DFT results

[HSE06 on r2SCAN geometries] a-In-Zn-O (cation ratio In:Zn = 1:3), O atom (bonded to 1 In and 3 Zn; 3.13 Å from the defect) at an O vacancy (charge 0; the missing O was bonded to 1 In and 3 Zn; nearest metals Zn at 1.5 Å, Zn at 1.5 Å, In at 2.1 Å, Zn at 2.5 Å and Zn at 3.0 Å) (remark: such values missed their lab check; a learned potential made the glass; it may ionize in a larger cell): ¹⁷O quadrupole coupling constant (C_Q) = 2.30 MHz